First-principles data

BN [F-43m], S on N's site next to a vacancy of B, charge +1, spin 1/2, about Cs symmetry, nucleus: B with 4 N at 1.55 to 1.58 Å, 1.55 Å from the atom with the most spin, mean of 2 alike / DD-PBE0 on HSE06 geometries (remark: may be spin-contaminated) / isotropic hyperfine parameter a for ¹¹B: -16.0 MHz / axial part b of the boron-11 hyperfine tensor (where A∥ = a + 2b): 2.73 MHz / nuclear quadrupole coupling constant of ¹¹B: 0.32 MHz / spin density integrated over the atom's Voronoi cell: -0.003 electrons
clean AlN(10-10), Cl atom (in Cl2HSi; bonded to Si) of reacted SiHCl3 (split into Cl2HSi (on Al and N) and Cl (on Al)), surface coverage 1.08 nm⁻² / PBEsol ΔSCF on r²SCAN+rVV10 geometries (remark: not checked against measurements; other products may be lower) / ΔBE(Cl 2p3/2) vs. Cl bonded to Si in SiHCl<sub>3</sub>(g): -1.79 eV